Simulation summary

When Al4As3Sb (R3m) (+3.6% biaxial strain in the (10-10) plane, other dimensions held) is calculated with DFT (PBEsol), the mean nearest-neighbour (NN) spacing is 2.538 Å, the shortest center-to-vertex distance in the Sb coordination polyhedron is 2.621 Å and the first-shell Sb bond distance (max.) is 2.738 Å. When beta-Ag2Te (+1.6% biaxial strain in the (010) plane, other dimensions held) is calculated with DFT (r2SCAN), the mean nearest-neighbour (NN) spacing is 2.899 Å, the shortest center-to-vertex distance in the Te coordination polyhedron is 2.892 Å and the first-shell Te bond distance (max.) is 3.228 Å. We ran DFT (PBE) on BiScO3 (P3m1, No. 156) and found that its mean nearest-neighbour (NN) spacing is 2.224 Å, its lattice constant a is 3.588 Å, its c is 6.185 Å and its average distance from the Bi site to its 7 nearest neighbors is 2.483 Å. We ran DFT (PBE) on Fe3Si (Pm-3m, No. 221) (on the lattice of Fe3Ge) and found that its mean nearest-neighbour (NN) spacing is 2.572 Å and its average distance from the Si site to its 12 nearest neighbors is 2.572 Å. When α-Si3N4 (+2.4% biaxial strain in the (0001) plane, other dimensions held) is calculated with DFT (PBE), the mean nearest-neighbour (NN) spacing is 1.763 Å, the shortest center-to-vertex distance in the Si coordination polyhedron is 1.755 Å and the first-shell Si bond distance (max.) is 1.785 Å. When Na2SeO (P31m) (on the lattice of Na2SO) is calculated with DFT (PBE), the mean nearest-neighbour (NN) spacing is 2.094 Å and the mean distance between the Se site and its first-shell neighbors is 1.874 Å. We ran DFT (r2SCAN) on BiSi3 (Im-3m) (+2% biaxial strain in the (001) plane, other dimensions held) and found that its mean nearest-neighbour (NN) spacing is 2.752 Å, its shortest center-to-vertex distance in the Bi coordination polyhedron is 2.752 Å and its first-shell Bi bond distance (max.) is 2.807 Å. When SrVO3 (Pm-3m, No. 221) (on the lattice of SrMoO3) is calculated with DFT (PBE), the mean nearest-neighbour (NN) spacing is 2.164 Å and the average distance from the V site to its 6 nearest neighbors is 1.998 Å. When Hg2SSe (R-3m, No. 166) (on the lattice of Pb2SSe) is calculated with DFT (PBE), the mean nearest-neighbour (NN) spacing is 3.037 Å and the average distance from the Hg site to its 6 nearest neighbors is 3.056 Å. We ran DFT-LDA on La2Co3Cu3 (Pmmm, No. 47) (+2.4% biaxial strain in the (001) plane, other dimensions held) and found that its mean nearest-neighbour (NN) spacing is 2.689 Å, its shortest center-to-vertex distance in the Co coordination polyhedron is 2.654 Å and its first-shell Co bond distance (max.) is 2.997 Å. When Ti2Sn2S7Se (P3m1, No. 156) (+2.4% uniaxial strain along [1-100], other dimensions held) is calculated with PBE+D3(BJ), the mean nearest-neighbour (NN) spacing is 2.498 Å, the shortest center-to-vertex distance in the Ti coordination polyhedron is 2.404 Å and the first-shell Ti bond distance (max.) is 2.663 Å. We ran DFT (PBE) on SnSi4C5 (I-4m2, No. 119) (+5.4% shear strain between [100] and [001]) and found that its mean nearest-neighbour (NN) spacing is 1.913 Å, its shortest center-to-vertex distance in the Sn coordination polyhedron is 2.110 Å and its first-shell Sn bond distance (max.) is 2.166 Å. When CdZrO2Br2 (P4mm, No. 99) (on the lattice of PbZrO2Br2) is calculated with PBE+D3(BJ), the mean nearest-neighbour (NN) spacing is 2.466 Å and the average distance from the Cd site to its 4 nearest neighbors is 2.403 Å. When a sheet of V3Se4S2 (on the lattice of Sn3Se4S2) is calculated with DFT (PBEsol), the mean nearest-neighbour (NN) spacing is 2.409 Å, the thickness between the outermost atoms is 2.695 Å and the average distance from the V site to its 6 nearest neighbors is 2.519 Å. When MgSnO2 (R3m, No. 160) (on the lattice of MgZnO2) is calculated with DFT (PBE), the mean nearest-neighbour (NN) spacing is 1.976 Å and the average distance from the Sn site to its 4 nearest neighbors is 2.180 Å. We ran DFT (PBE) on Hf3NbO8 (Amm2, No. 38) (+2.25% biaxial strain in the (001) plane, other dimensions held) and found that its mean nearest-neighbour (NN) spacing is 2.073 Å, its shortest center-to-vertex distance in the O coordination polyhedron is 2.050 Å and its first-shell O bond distance (max.) is 2.109 Å. When MnFeNi2 (Pmmm, No. 47) (+1.2% shear strain between [010] and [001]) is calculated with DFT (PBEsol) (remark: not the ground state), the mean nearest-neighbour (NN) spacing is 2.442 Å, the shortest center-to-vertex distance in the Fe coordination polyhedron is 2.442 Å and the first-shell Fe bond distance (max.) is 2.490 Å. We ran DFT (PBEsol) on Hf2W (Fmmm, No. 69) (on the lattice of Nb2W) and found that its mean nearest-neighbour (NN) spacing is 2.716 Å and its average distance from the Hf site to its 14 nearest neighbors is 3.001 Å. When a sheet of GeBi2Se2Te2 (-1% uniaxial strain in its plane, at right angles to a shortest lattice vector) is calculated with DFT (PBE), the mean nearest-neighbour (NN) spacing is 2.943 Å, the thickness between the outermost atoms is 10.89 Å, the shortest center-to-vertex distance in the Se coordination polyhedron is 2.892 Å, the first-shell Se bond distance (max.) is 3.285 Å and the in-plane transverse strain is 0.139 %. We ran DFT-LDA on Sr2LuNbO6 (Amm2, No. 38) (on the lattice of Sr2ScNbO6) and found that its mean nearest-neighbour (NN) spacing is 2.067 Å and its average distance from the Lu site to its 6 nearest neighbors is 2.052 Å. When FeAlF5 (Immm, No. 71) (+2.25% uniaxial strain along [010], other dimensions held) is calculated with DFT (PBEsol), the mean nearest-neighbour (NN) spacing is 1.835 Å, the shortest center-to-vertex distance in the Fe coordination polyhedron is 1.932 Å and the first-shell Fe bond distance (max.) is 1.932 Å. When BiFeO3 (P4mm, No. 99) (on the lattice of BiRuO3) is calculated with DFT (PBEsol), the mean nearest-neighbour (NN) spacing is 2.036 Å and the average distance from the Fe site to its 6 nearest neighbors is 1.993 Å. We ran DFT (PBEsol) on a sheet of CrAsSe4 (+1.5% biaxial strain in its plane) and found that its mean nearest-neighbour (NN) spacing is 2.482 Å, its thickness between the outermost atoms is 2.930 Å, its shortest center-to-vertex distance in the Cr coordination polyhedron is 2.457 Å and its first-shell Cr bond distance (max.) is 2.471 Å. We ran DFT (PBE) on Ca2Mg4SbBi3 (Cm, No. 8) (on the lattice of Ca2Mg4AsBi3) and found that its mean nearest-neighbour (NN) spacing is 2.951 Å and its average distance from the Sb site to its 4 nearest neighbors is 2.873 Å. When Co2PdPt (P21/m, No. 11) (on the lattice of Co2PdNi) is calculated with DFT (PBEsol), the mean nearest-neighbour (NN) spacing is 2.451 Å and the average distance from the Pt site to its 12 nearest neighbors is 2.566 Å. When K2Se (Fm-3m) (on the lattice of K2Te) is calculated with DFT (PBE), the mean nearest-neighbour (NN) spacing is 3.567 Å and the average distance from the Se site to its 8 nearest neighbors is 3.567 Å. When LaNbO4 (P-4m2, No. 115) (on the lattice of YNbO4) is calculated with DFT (PBE), the mean nearest-neighbour (NN) spacing is 2.143 Å and the average distance from the La site to its 4 nearest neighbors is 2.273 Å. We ran DFT (PBE) on K2HgTiTe4 (I-42m, No. 121) (-4.5% biaxial strain in the (001) plane, other dimensions held) and found that its mean nearest-neighbour (NN) spacing is 2.891 Å, its shortest center-to-vertex distance in the K coordination polyhedron is 3.496 Å and its first-shell K bond distance (max.) is 3.671 Å. When CoNi2TeO6 (R3, No. 146) (+1.5% shear strain between [11-20] and [0001]) is calculated with DFT (PBE), the mean nearest-neighbour (NN) spacing is 2.007 Å, the shortest center-to-vertex distance in the Ni coordination polyhedron is 2.029 Å and the first-shell Ni bond distance (max.) is 2.145 Å. When MgAl2S2Se2 (C2, No. 5) (on the lattice of MgGa2S2Se2) is calculated with DFT (PBEsol), the mean nearest-neighbour (NN) spacing is 2.331 Å and the average distance from the Al site to its 4 nearest neighbors is 2.332 Å. When Pd2Cu2InGa (P-6m2) (on the lattice of Ni2Cu2InGa) is calculated with DFT (PBE), the mean nearest-neighbour (NN) spacing is 2.491 Å and the average distance from the Pd site to its 14 nearest neighbors is 2.753 Å. We ran DFT (PBEsol) on a sheet of MoSnSe4 and found that its mean nearest-neighbour (NN) spacing is 2.553 Å, its thickness between the outermost atoms is 3.130 Å, its lattice constant a is 3.441 Å, its length of lattice vector b is 6.823 Å and its average distance from the Mo site to its 6 nearest neighbors is 2.531 Å.